D03 Cu3Al (110) | r2SCAN (remark: on (110), O next to Al, H to Al and Cu) | kinetic barrier to dissociation of surface-bound H2O with the r2SCAN meta-GGA 0.61 eV | ΔE‡_diss from H2O(g) (r²SCAN) 0.06 eV | dissociative chemisorption energy of H2O with fragments on neighbouring sites at the r²SCAN level -0.90 eV | r²SCAN transition state energy for dissociative chemisorption of H2O 0.056 eV
cubic Ge1 Ru2 V1 (110) (Fm-3m, cubic) | r2SCAN (remark: on (110), O next to V, H to Ru and V) | kinetic barrier to dissociation of surface-bound H2O with the r2SCAN meta-GGA 0.52 eV | r²SCAN transition state energy for dissociative chemisorption of H2O -0.294 eV
tetragonal Ca1 Rh3 Zr2 (001) (P4/mmm, tetragonal) | r2SCAN (remark: on (001), O next to Ca, H to Ca and Rh) | kinetic barrier to dissociation of surface-bound H2O with the r2SCAN meta-GGA 0.40 eV | r²SCAN transition state energy for dissociative chemisorption of H2O -0.379 eV
Ni3PdSi4 (P21/m), (012) surface | r2SCAN (remark: on (012), nearest to Si) | kinetic barrier to dissociation of surface-bound H2O with the r2SCAN meta-GGA 0.39 eV | r²SCAN transition state energy for dissociative chemisorption of H2O -0.158 eV
tetragonal Ge2 Hf3 (001) (P4/mbm, tetragonal) | r2SCAN (remark: on the Hf side of (001), nearest to Hf) | kinetic barrier to dissociation of surface-bound H2O with the r2SCAN meta-GGA 0.08 eV
orthorhombic B2 Ru1 Y1 (101) (Pnma, orthorhombic) | r2SCAN (remark: on (101), O next to Y, H to Ru) | kinetic barrier to dissociation of surface-bound H2O with the r2SCAN meta-GGA 0.13 eV | r²SCAN transition state energy for dissociative chemisorption of H2O -0.812 eV
B2 FeRh (Pm-3m), (110) surface | r2SCAN (remark: on (110), O next to Fe, H to Rh) | kinetic barrier to dissociation of surface-bound H2O with the r2SCAN meta-GGA 0.66 eV | ΔE‡_diss from H2O(g) (r²SCAN) 0.11 eV | r²SCAN transition state energy for dissociative chemisorption of H2O 0.111 eV
tetragonal B2 Re1 Ti2 (201) (P4/mbm, tetragonal) | r2SCAN (remark: on (201), O next to Re and Ti, H to Ti) | kinetic barrier to dissociation of surface-bound H2O with the r2SCAN meta-GGA 0.15 eV | r²SCAN transition state energy for dissociative chemisorption of H2O -0.761 eV
Zr2FeSi2 (C2/m), (20-1) surface | r2SCAN (remark: on (20−1), O next to Zr, H to Fe and Zr) | kinetic barrier to dissociation of surface-bound H2O with the r2SCAN meta-GGA 0.46 eV | dissociative chemisorption energy of H2O with fragments on neighbouring sites at the r²SCAN level -1.50 eV | r²SCAN transition state energy for dissociative chemisorption of H2O -0.505 eV
trigonal Hg7 Nd2 (0001) (P-3m1, trigonal) | r2SCAN (remark: on (0001), O next to Nd, H to Hg and Nd) | kinetic barrier to dissociation of surface-bound H2O with the r2SCAN meta-GGA 1.05 eV | ΔE‡_diss from H2O(g) (r²SCAN) 0.66 eV | dissociative chemisorption energy of H2O with fragments on neighbouring sites at the r²SCAN level 0.06 eV | r²SCAN transition state energy for dissociative chemisorption of H2O 0.665 eV
orthorhombic N3 Sc2 Zr1 (103) (Immm, orthorhombic) | r2SCAN (remark: on (103), O next to Zr, H to N and Zr) | kinetic barrier to dissociation of surface-bound H2O with the r2SCAN meta-GGA 0.07 eV | r²SCAN transition state energy for dissociative chemisorption of H2O -0.582 eV
cubic Re1 Ta3 (110) (Fm-3m, cubic) | r2SCAN (remark: on (110), next to Ta) | kinetic barrier to dissociation of surface-bound H2O with the r2SCAN meta-GGA 0.32 eV | r²SCAN transition state energy for dissociative chemisorption of H2O -0.542 eV | dissociative chemisorption energy of H2O with fragments on neighbouring sites at the r²SCAN level -2.44 eV
tetragonal Ir3 Ni1 Sc4 (114) (I4/mmm, tetragonal) | r2SCAN (remark: on (114), O next to Sc, H to Ir and Sc) | kinetic barrier to dissociation of surface-bound H2O with the r2SCAN meta-GGA 0.04 eV | r²SCAN transition state energy for dissociative chemisorption of H2O -0.879 eV
MgCoSi2 (Cmcm), (010) surface | r2SCAN (remark: on (010), O next to Mg, H to Mg and Si) | kinetic barrier to dissociation of surface-bound H2O with the r2SCAN meta-GGA 0.36 eV | r²SCAN transition state energy for dissociative chemisorption of H2O -0.666 eV
orthorhombic Ge1 Ti1 (001) (Pnma, orthorhombic) | r2SCAN (remark: on (001), O next to Ti, H to Ge and Ti) | kinetic barrier to dissociation of surface-bound H2O with the r2SCAN meta-GGA 0.65 eV | dissociative chemisorption energy of H2O with fragments on neighbouring sites at the r²SCAN level -1.22 eV
monoclinic C3 Cr2 Ta2 (31-1) (C2/m, monoclinic) | r2SCAN (remark: on (31−1), O next to Ta, H to Cr and Ta) | kinetic barrier to dissociation of surface-bound H2O with the r2SCAN meta-GGA 0.63 eV | dissociative chemisorption energy of H2O with fragments on neighbouring sites at the r²SCAN level -1.65 eV | r²SCAN transition state energy for dissociative chemisorption of H2O -0.23 eV